At the PBE level, LiBiO3 (space group R-3c) shows a mass density of 7.067 g/cm^3, an average nearest-neighbor distance ⟨dNN⟩ of 1.967 Å, an a-axis length of 5.452 Å, a c lattice constant of 14.45 Å and a mean Bi–neighbor distance (6 nearest neighbors) of 2.138 Å. According to PBEsol, ZnCdTe2 (space group P-4m2) has a mass density of 5.805 g/cm^3, an average nearest-neighbor distance ⟨dNN⟩ of 2.685 Å, an a-axis length of 4.429 Å, a c lattice constant of 6.315 Å and a mean Zn–neighbor distance (4 nearest neighbors) of 2.648 Å. At the PBE level, La₂SbF₂Br (space group P4mm) shows a mass density of 6.151 g/cm^3, an average nearest-neighbor distance ⟨dNN⟩ of 2.781 Å, an a-axis length of 4.375 Å, a c lattice constant of 7.299 Å and a mean Br–neighbor distance (9 nearest neighbors) of 3.209 Å. At the PBE+D3(BJ) level, WSeS (space group R3m) (1 + 1 superlattice) shows a mass density of 8.821 g/cm^3, an average nearest-neighbor distance ⟨dNN⟩ of 2.452 Å, an a-axis length of 3.220 Å, a c lattice constant of 18.55 Å, a mean S–neighbor distance (3 nearest neighbors) of 2.412 Å and a mean Se–neighbor distance (3 nearest neighbors) of 2.533 Å. According to rev-vdW-DF2, GeZnO₂ (space group P4mm) has a mass density of 4.692 g/cm^3, an average nearest-neighbor distance ⟨dNN⟩ of 2.022 Å, an a-axis length of 3.789 Å, a c lattice constant of 4.192 Å and a mean Ge–neighbor distance (4 nearest neighbors) of 2.116 Å. According to PBE, L10 NiPd (space group P4/mmm) (1 + 1 superlattice) has a mass density of 10.36 g/cm^3, an average nearest-neighbor distance ⟨dNN⟩ of 2.631 Å, an a-axis length of 2.709 Å, a c lattice constant of 3.608 Å, a mean Pd–neighbor distance (12 nearest neighbors) of 2.657 Å and a mean Ni–neighbor distance (12 nearest neighbors) of 2.657 Å. At the PBE level, Al₂GaP₂As (space group Imm2) shows a mass density of 3.318 g/cm^3, an average nearest-neighbor distance ⟨dNN⟩ of 2.399 Å, an a-axis length of 3.949 Å, a length of lattice vector b of 11.84 Å, a c lattice constant of 5.576 Å and a mean Al–neighbor distance (4 nearest neighbors) of 2.412 Å. According to PBEsol, FeMnPdNi (space group Pmmm) has a mass density of 9.235 g/cm^3, an average nearest-neighbor distance ⟨dNN⟩ of 2.580 Å, an a-axis length of 3.611 Å, a length of lattice vector b of 3.686 Å, a c lattice constant of 3.727 Å and a mean Mn–neighbor distance (12 nearest neighbors) of 2.599 Å. According to PBEsol, Hf₃ZrSiCN₂ (space group Pm) (1 + 1 superlattice) has a mass density of 10.74 g/cm^3, an average nearest-neighbor distance ⟨dNN⟩ of 2.310 Å, an a-axis length of 5.839 Å, a length of lattice vector b of 3.309 Å, a c lattice constant of 5.891 Å and a conventional unit cell angle β of 109.3 °. At the r²SCAN level, In₄Ga₂Sb₃As₃ (space group P4̄m2) (1 + 1 superlattice) shows a mass density of 5.528 g/cm^3, an average nearest-neighbor distance ⟨dNN⟩ of 2.635 Å, an a-axis length of 4.375 Å, a c lattice constant of 18.66 Å, a mean Sb–neighbor distance (4 nearest neighbors) of 2.747 Å and a mean As–neighbor distance (4 nearest neighbors) of 2.626 Å. At the PBE level, Be₂YNbSiGe (space group P3̄m1) (2 + 2 superlattice) shows a mass density of 5.431 g/cm^3, an average nearest-neighbor distance ⟨dNN⟩ of 2.391 Å, an a-axis length of 3.765 Å, a c lattice constant of 14.97 Å, a mean Si–neighbor distance (3 nearest neighbors) of 2.177 Å and a mean Ge–neighbor distance (3 nearest neighbors) of 2.185 Å.